First-principles data

When an ordered monolayer of the phosphonic acid C4H11O3P (R-PO(OH)2 → RPO3* + H2, R = butyl) on Cu(111) (clean surface) (Γ = 3.64 molecules nm⁻², 1/cell) is calculated with optB88-vdW on rev-vdW-DF2 geometries (remark: not checked against measurements), the SAM formation energy per molecule vs the unfunctionalized surface and gas-phase precursor (negative if exothermic) is -0.80 eV.

We ran BEEF-vdW on rev-vdW-DF2 geometries on an ordered monolayer of the amine C8H19N (R-NH2 → RNH2*, R = octyl) on clean (0001) facet of α-phase Al₂O₃ (Γ = 5.11 molecules nm⁻², 1/cell) (remark: not checked against measurements) and found that its SAM formation energy per molecule vs the unfunctionalized surface and gas-phase precursor (negative if exothermic) is -1.61 eV.